{"compound": "Pd37Se30", "space_group": "Pm-3m, no. 221", "method": "r2SCAN", "crystal density [g/cm^3]": 8.44, "ΔE vs. competing phases [meV/atom]": 4, "cohesive energy of the solid [eV/atom]": 3.75, "DOS at the Fermi level [per eV per atom]": 0.49}
{"compound": "FePd2", "space_group": "P63/mmc, no. 194", "method": "r2SCAN", "crystal density [g/cm^3]": 10.50, "ΔE vs. competing phases [meV/atom]": 48, "cohesive energy of the solid [eV/atom]": 4.40, "DOS at the Fermi level [per eV per atom]": 0.57}
{"compound": "Hf8In4N5", "space_group": "R-3m, no. 166", "method": "r2SCAN", "crystal density [g/cm^3]": 11.94, "ΔE vs. competing phases [meV/atom]": 31, "cohesive energy of the solid [eV/atom]": 6.20, "DOS at the Fermi level [per eV per atom]": 0.35}
{"compound": "MgTl2SiP4", "space_group": "I-42m, no. 121", "method": "r2SCAN", "crystal density [g/cm^3]": 5.06, "ΔE vs. competing phases [meV/atom]": 112, "cohesive energy of the solid [eV/atom]": 3.19}
{"compound": "HgF2·H2O", "space_group": "Pcca", "method": "r2SCAN+rVV10", "crystal density [g/cm^3]": 6.96, "ΔE vs. competing phases [meV/atom]": 41, "cohesive energy of the solid [eV/atom]": 3.00}
{"compound": "GeNb2O6", "space_group": "Cc", "method": "r2SCAN", "crystal density [g/cm^3]": 5.13, "ΔE vs. competing phases [meV/atom]": 16, "cohesive energy of the solid [eV/atom]": 6.26}
{"compound": "Zn20W6ON24Te", "space_group": "P3, no. 143", "method": "r2SCAN", "crystal density [g/cm^3]": 7.34, "ΔE vs. competing phases [meV/atom]": 45, "cohesive energy of the solid [eV/atom]": 4.22}
{"compound": "Ta3Co16", "space_group": "P63/m, no. 176", "method": "r2SCAN", "crystal density [g/cm^3]": 11.13, "ΔE vs. competing phases [meV/atom]": 47, "cohesive energy of the solid [eV/atom]": 5.25, "DOS at the Fermi level [per eV per atom]": 0.78}